{"formula": "SnSrS2", "sg": "Pm, #6", "xc": "DFT-r2SCAN", "effective mass of electrons [m_0]": 0.16}
{"formula": "Cs2MnSnCl6", "sg": "P4/mbm", "xc": "r²SCAN+rVV10", "effective mass of electrons [m_0]": 0.70}